Calculated properties

HSE06 run on Ba4GeBr4 [C2/m], (110) surface, 13.5 Å film finished: electron affinity = 1.96 eV
PBEsol run on Ag2HgGeS3Se(010) surface [No. 8], 15.9 Å thick finished: electron affinity = 5.22 eV
PBEsol run on In3NAsSb(010) surface [No. 8], 4.1 Å thick finished: electron affinity = 3.62 eV
r2SCAN run on SrNiH6(11-20) surface [No. 166], 9.3 Å thick finished: electron affinity = 3.46 eV
TASK run on LiSeAsS(010) surface [No. 8], 13.2 Å thick finished: electron affinity = 4.18 eV
r2SCAN run on MgPb2S3(001) surface [No. 71], 12.2 Å thick finished: electron affinity = 3.22 eV
HSEsol run on InCrS3, Cl dopant on a S site (next to 1 Cr and 2 In) in a sheet, 1 out of 12 finished: electron affinity = 4.68 eV
r2SCAN run on strontium oxide (SrO), (10-11)-oriented slab, roughly 15 Å in thickness, outermost O sites occupied by S finished: electron affinity = 5.20 eV
PBEsol run on Pb5CdS6 [C2/m], (100) surface, 10.1 Å film finished: electron affinity = 4.58 eV
HISS run on Ag2InBS4(100) surface [No. 82], 8.3 Å thick finished: electron affinity = 3.63 eV
LDA run on silicon disulfide (SiS2) [No. 33], (100) facet, 11.7 Å thick finished: electron affinity = 5.07 eV
OFR2 run on A-type Y2O3 [P-3m1], (10-11) surface, 22.1 Å film finished: electron affinity = 1.18 eV [observed: Y2O3 (Ia-3): electron affinity = 1.84 eV]